| Compound | Symmetry | Case | Method | Remark | Apparent carrier density from the size of the mean Hall coefficient at 295 K [×10²² cm⁻³] | Hall mobility at 295 K per nm of mean free path [cm²/(V s)] |
|---|---|---|---|---|---|---|
| La3Rh4Ge4 | Immm | r2SCAN-relaxed structure, a < b < c | r²SCAN + Boltzmann transport with a constant mean free path | this method missed its lab check; so anisotropic that a polycrystal's value can lie far from the mean | 3.42 | 0.785 |